{"formula": "K2ZnBe2Te4", "sg": "Pnma, orthorhombic", "xc": "r2SCAN+rVV10", "crystal density [g/cm^3]": 4.34, "E_coh [eV/atom]": 3.09}